Fe$_5$Ga$_3$Si$_2$ (space group No. 63) was studied in r²SCAN, where its average partial charge on iron by Bader partitioning equals 0.01 e, its average partial charge on gallium by Bader partitioning equals 0.08 e and its average partial charge on silicon by Bader partitioning equals -0.14 e.

Within r²SCAN+rVV10, C$_6$H$_4$CrErNO$_6$ (space group No. 19) is found to have an average partial charge on nitrogen by Bader partitioning of -1.33 e, an average partial charge on hydrogen by Bader partitioning of 0.10 e, an average partial charge on erbium by Bader partitioning of 2.29 e, an average partial charge on chromium by Bader partitioning of 2.20 e, an average partial charge on carbon by Bader partitioning of 0.46 e and an average partial charge on oxygen by Bader partitioning of -1.06 e.

Na$_3$Sr$_3$GaAs$_4$ (space group No. 186) was studied in r²SCAN+rVV10, where its average partial charge on sodium by Bader partitioning equals 0.81 e, its average partial charge on strontium by Bader partitioning equals 1.39 e, its average partial charge on gallium by Bader partitioning equals 0.50 e and its average partial charge on arsenic by Bader partitioning equals -1.77 e.

Within r²SCAN, Zn$_2$B$_2$O$_5$ (space group No. 2) is found to have an average partial charge on zinc by Bader partitioning of 1.42 e, an average partial charge on boron by Bader partitioning of 2.42 e and an average partial charge on oxygen by Bader partitioning of -1.54 e.

Within r²SCAN, RaBe$_3$O$_4$ (space group No. 190) is found to have an average partial charge on radium by Bader partitioning of 1.60 e, an average partial charge on beryllium by Bader partitioning of 1.75 e and an average partial charge on oxygen by Bader partitioning of -1.71 e.

Nb$_{10}$Si$_7$ (space group No. 162) was studied in r²SCAN, where its average partial charge on niobium by Bader partitioning equals 0.84 e and its average partial charge on silicon by Bader partitioning equals -1.20 e.

Rb$_2$MgSnTe$_4$ (space group No. 121) was studied in r²SCAN+rVV10, where its average partial charge on rubidium by Bader partitioning equals 0.78 e, its average partial charge on magnesium by Bader partitioning equals 1.60 e, its average partial charge on tin by Bader partitioning equals 0.80 e and its average partial charge on tellurium by Bader partitioning equals -0.99 e.

Within r²SCAN, W$_2$AlB (space group No. 194) is found to have an average partial charge on tungsten by Bader partitioning of 0.10 e, an average partial charge on aluminum by Bader partitioning of 0.96 e and an average partial charge on boron by Bader partitioning of -1.16 e.